{"compound": "FeAl", "space_group": "Imma", "system": "at 2 GPa", "method": "r²SCAN", "longest distance from Fe to its first shell of neighbours [Å]": 3.122, "change in volume [%]": -1.413}
{"compound": "LiFeF4", "space_group": "Cmmm, orthorhombic", "method": "HSE06", "longest distance from Fe to its first shell of neighbours [Å]": 1.984}